First-principles data

formula & space group & system & theory & remark & γ_surf [J m⁻²] \\
\hline
CaNiO3 & I4/mcm & (100) surface, 10.1 Å film & vdW-DF2 & doubtful: it includes the strain energy of another functional's geometry & 0.82 \\
Y3Co intermetallic & Pnma, No. 62 & (0 0 1) surface, 15.4-Å-thick slab & MACE-MPA-0 (machine-learned potential) & - & 0.95 \\
RhNiCuGa intermetallic & F-43m, No. 216 & (1 1 0) surface, 4.1-Å-thick slab & PBEsol & - & 1.94 \\
lithium calcium gallium fluoride LiCaGaF6 & P312, No. 149 & (11-20) surface, 10.2-Å-thick slab & r2SCAN & - & 0.78 \\
Pt3Pd2 intermetallic & I4/mmm, No. 139 & (1 1 0) surface, 5.8-Å-thick slab & N12 & doubtful: it includes the strain energy of another functional's geometry & 1.92 \\
calcium copper sulfide CaCu2S2 & P-3m1, No. 164 & (11-20) surface, 15.4-Å-thick slab & PBEsol & - & 0.68 \\
uranium iron silicide UFe2Si2 & I4/mmm, No. 139 & (1 0 0) surface, 3.9-Å-thick slab & PBEsol & - & 1.87 \\
corundum-type In2O3 & R-3c, No. 167 & (0001) surface, 9.7-Å-thick slab & HSE06 & - & 1.23 \\
P1 Sc1 Se1 Zr1 & R3m, No. 160 & (11-20) surface, 7.3-Å-thick slab & HSE06 & doubtful: it includes the strain energy of another functional's geometry & 1.35 \\
lanthanum iron carbide La3FeC3 & Cmcm, No. 63 & (0 0 1) surface, 5.4-Å-thick slab & r2SCAN & doubtful & 0.86 \\
yttrium germanide YGe & I41/amd, No. 141 & (0 0 1) surface, 16.0-Å-thick slab & PET-MAD-S 1.6 (machine-learned potential) & - & 1.02 \\
magnesium iridium silicide Mg2Ir2Si & P4/mbm, No. 127 & (1 0 0) surface, 9.1-Å-thick slab & PBEsol & - & 1.99 \\
pseudobrookite-type FeTi2O5 & - & (0 0 1) surface, 5.0-Å-thick slab & HSE06 & - & 1.24 \\
V4Ru4Ir5 intermetallic & I4/m, No. 87 & (1 0 0) surface, 9.7-Å-thick slab & HSE12s & doubtful: it includes the strain energy of another functional's geometry & 3.48 \\
α-Mg2C3 & - & (1 0 0) surface, 7.9-Å-thick slab & LDA & doubtful: it includes the strain energy of another functional's geometry & 1.58 \\
cesium iridium oxide Cs4IrO4 & C2/m, No. 12 & (0 1 0) surface, 10.0-Å-thick slab & r2SCAN & - & 0.49 \\